Formula; Space group; System; Theory; Remark; Result
BaRhIrSn2; P4/nmm; (100) surface plane, film 9.2 angstroms in thickness; r2SCAN; -; "mean nearest-neighbour (NN) spacing 2.748 Å; vertical distance between the film's topmost and bottommost nuclei 7.158 Å; shortest interatomic distance 2.548 Å"
AlFeNi2C; P4/mmm; -; r2SCAN; doubtful; "shear modulus (VRH average) 93.70 GPa; polycrystalline Young's modulus (Hill) 242.9 GPa; elastic constant C11 401.9 GPa; elastic constant C12 126.5 GPa; elastic constant C13 92.79 GPa; elastic constant C33 363.9 GPa"
Hf4Nb2TiC7; Imm2; Ta-for-Nb substitution (TaNb) (site 1 of 2), 1 out of 4; MS-PBEl; -; density of states within about 0.4 eV of the Fermi energy 0.235 states/eV per atom
lithium hexafluorovanadate(III) (Li3VF6); C2/c; neutral vacancy on the Li sublattice (v_{Li}) (site 5 of 5), 60-atom supercell, referenced to the pure elements; WC; doubtful: it includes the strain energy of another functional's geometry; ΔE_f 2.69 eV
Ca2IrNiO6; C2/m; Pd substituting for Ir, 1 in 4; LDA+U; doubtful: the moment doesn't fit the electron count, so bands are partly filled on this k-mesh; "total magnetic moment per cell 10.68 μB; maximum atom-resolved spin moment 1.678 μB"
HfZrNbS6; P312; -; rVV10; -; theoretical band gap E_g 0.00 eV
Mg2Zn3SSe4; R3m; (11-20) surface, 8.0 Å film; LDA; -; ionization potential 6.04 eV
BaMn2As2O; P4/mmm; neutral vacancy on the Mn sublattice (VMn), calculated in a cell of 24 atoms; PBEsol; -; "density of states within about 0.4 eV of the Fermi energy 0.494 states/eV per atom; near-E_F spin polarization -7.19 %; total magnetic moment per cell 3.905 μB; maximum atom-resolved spin moment 3.095 μB"
TiSiC2; Pmc21; Sc substituting for Ti, 1 in 8; r2SCAN; -; substitution energy E_sub 0.96 eV
Rh5Pt3; P4/mmm; (110) surface plane, film 5.7 angstroms in thickness; HSE06; -; WF 5.34 eV
Zr4O4Te3S; I4mm; -; rev-vdW-DF2; -; conduction-band effective mass 1.12 m0
HfW2C2; R-3m; P-for-C substitution (PC), 1 out of 14; HSE06; -; substitution energy E_sub 1.38 eV
Be3CdZn3S7; R3m; neutral Be vacancy (site 1 of 3), 42-atom cell, from the pure elements; r2SCAN; -; ΔE_f 4.62 eV
GaB4P4Sb; Imm2; neutral vacancy on the B sublattice (VB) (site 3 of 4), calculated in a cell of 50 atoms; optB88-vdW; -; density of states within about 0.4 eV of the Fermi energy 0.140 states/eV per atom
TiTa3Co7Cu; P3m1; Ir-for-Co substitution (IrCo) (next to 6 Co), 1 out of 21; r²SCAN+rVV10; -; "density of states within about 0.4 eV of the Fermi energy 1.020 states/eV per atom; near-E_F spin polarization -6.44 %; total magnetic moment per cell 30.25 μB; maximum atom-resolved spin moment 1.669 μB"
LaPtCu4; F-43m; -; HSEsol; -; density of states within about 0.4 eV of the Fermi energy 0.387 states/eV per atom